According to RPBE, Mo3NiSi4 [R3, #146] (slab: large) has a H adsorption energy (RPBE) of -0.35 eV, a N adsorption energy (RPBE) of -0.38 eV and a ΔE_H* − ΔE_N* (RPBE) of 0.03 eV.

According to RPBE, Li2Pt3As(0001) [R-3m, #166] has a H adsorption energy (RPBE) of -0.24 eV.

According to RPBE, the (001) surface of VTe2 [C2/m] has a H adsorption energy (RPBE) of 0.56 eV.

According to RPBE, NiPt5GaAl(112) [P4/mmm, #123] has a H adsorption energy (RPBE) of -0.49 eV, a RPBE Ead(OH) of 0.08 eV and a relative adsorption energy Ead(H) − Ead(OH) at the RPBE level of -0.58 eV.

At the RPBE level, the (001) surface of Ti3Pd2Te [I4/mmm] shows a H adsorption energy (RPBE) of -0.57 eV.

According to RPBE, PdSbAs(100) [P2_13, #198] has a H adsorption energy (RPBE) of 0.23 eV, a S adsorption energy (RPBE) of 0.32 eV and a ΔE_H* − ΔE_S* (RPBE) of -0.09 eV.

At the RPBE level, RhBe2Al [Fm-3m, #225] shows a H adsorption energy (RPBE) of -0.23 eV.

At the RPBE level, Tc5Ge2As5(001) [P-4n2, #118] shows a H adsorption energy (RPBE) of -0.31 eV, a RPBE Ead(OH) of -0.49 eV and a relative adsorption energy Ead(H) − Ead(OH) at the RPBE level of 0.18 eV.

At the RPBE level, Na2Ni3Ge5 [Ibam, #72] (remark: relaxed again to a volume 9% larger than its try's) shows a H adsorption energy (RPBE) of 0.03 eV, a RPBE Ead(OH) of -0.45 eV and a relative adsorption energy Ead(H) − Ead(OH) at the RPBE level of 0.48 eV.

At the RPBE level, Hf2Si2SbAs(001) [Pmma, #51] (slab: large) shows a H adsorption energy (RPBE) of -0.02 eV, a RPBE Ead(OH) of 0.46 eV and a relative adsorption energy Ead(H) − Ead(OH) at the RPBE level of -0.48 eV.

According to RPBE, the (001) surface of W2Si [P4/nmm] (slab: large) has a H adsorption energy (RPBE) of -0.40 eV, a Cl adsorption energy (RPBE) of -1.05 eV and a ΔE_H* − ΔE_Cl* (RPBE) of 0.65 eV.

At the RPBE level, the (101) surface of MoFe7As16 [P2/m] (slab: large) shows a H adsorption energy (RPBE) of 0.07 eV.

According to RPBE, TaNi5Be2(112) [P4/mmm, #123] has a H adsorption energy (RPBE) of -0.53 eV, a N adsorption energy (RPBE) of -0.58 eV and a ΔE_H* − ΔE_N* (RPBE) of 0.05 eV.

At the RPBE level, Co8Al7(001) [I4/mmm, #139] shows a H adsorption energy (RPBE) of -0.41 eV, a N adsorption energy (RPBE) of -1.15 eV and a ΔE_H* − ΔE_N* (RPBE) of 0.74 eV.

According to RPBE, Hf3Zr3Os4Cd3(001) [I4mm, #107] (slab: large) has a H adsorption energy (RPBE) of 0.41 eV.

At the RPBE level, Ni13Cu2Ge5(311) [P4/m, #83] (slab: large) shows a H adsorption energy (RPBE) of -0.76 eV, a Cl adsorption energy (RPBE) of -1.14 eV and a ΔE_H* − ΔE_Cl* (RPBE) of 0.38 eV.

At the RPBE level, LaAu2HgCd8(210) [I4_1/amd, #141] (slab: large) (remark: relaxed again to a volume 8% larger than its try's) shows a H adsorption energy (RPBE) of 0.10 eV, a RPBE Ead(CO) of -0.48 eV and a relative adsorption energy Ead(H) − Ead(CO) at the RPBE level of 0.58 eV.

At the RPBE level, the (10-1) surface of Rh2SnAs [P21] (remark: relaxed again to a c axis 8% longer than its try's) shows a H adsorption energy (RPBE) of 0.01 eV.

At the RPBE level, Hf2ZnGa3(311) [Cmmm, #65] (slab: large) shows a H adsorption energy (RPBE) of -0.47 eV.

According to RPBE, Zr2N [P42/mnm] has a H adsorption energy (RPBE) of -1.11 eV.

According to RPBE, NiCu2Au5(112) [P4/mmm, #123] (slab: large) has a H adsorption energy (RPBE) of -0.10 eV, a S adsorption energy (RPBE) of -0.88 eV and a ΔE_H* − ΔE_S* (RPBE) of 0.77 eV.

According to RPBE, Th2Rh2Pt4Ga(001) [C2/m, #12] has a H adsorption energy (RPBE) of -0.11 eV, a RPBE Ead(CH3) of 1.25 eV and a relative adsorption energy Ead(H) − Ead(CH3) at the RPBE level of -1.36 eV.

According to RPBE, InAlBi2 [I-42d] (remark: relaxed again to a volume 9% larger than its try's) has a H adsorption energy (RPBE) of 0.48 eV.

According to RPBE, LiCr4N5(31-2) [C2/m, #12] has a H adsorption energy (RPBE) of -0.44 eV, a Cl adsorption energy (RPBE) of -0.54 eV and a ΔE_H* − ΔE_Cl* (RPBE) of 0.10 eV.

At the RPBE level, DyMnGa(11-20) [P-62m, #189] shows a H adsorption energy (RPBE) of -0.85 eV.

At the RPBE level, the (0001) surface of Pd3SiTe5 [P31m] shows a H adsorption energy (RPBE) of -0.20 eV.

At the RPBE level, the (01-12) surface of TlCuO2 [R-3m] (remark: relaxed again to a volume 10% larger than its try's) shows a H adsorption energy (RPBE) of -1.11 eV, a RPBE Ead(OH) of 1.12 eV and a relative adsorption energy Ead(H) − Ead(OH) at the RPBE level of -2.23 eV.

According to RPBE, CaPdTe(100) [F-43m, #216] has a H adsorption energy (RPBE) of 0.59 eV.

At the RPBE level, NiAs-type CoSb(10-10) (slab: large) shows a H adsorption energy (RPBE) of -0.47 eV, a S adsorption energy (RPBE) of -0.77 eV and a ΔE_H* − ΔE_S* (RPBE) of 0.30 eV.

According to RPBE, the (100) surface of half-Heusler ScAuSn [F-43m] has a H adsorption energy (RPBE) of -0.13 eV, a S adsorption energy (RPBE) of -1.24 eV and a ΔE_H* − ΔE_S* (RPBE) of 1.11 eV.

At the RPBE level, the (100) surface of IrSe2 [Pa-3] shows a H adsorption energy (RPBE) of -0.51 eV.

According to RPBE, arsenopyrite-type RuSbTe(100) has a H adsorption energy (RPBE) of -0.25 eV.